* In5N2PSbAs [Cm, no. 8]: SevenNet-l3i5 (machine-learned potential) mixing enthalpy with respect to Cm In5N2PAs2 and Cm In5N2PSb2 -4.756 meV per atom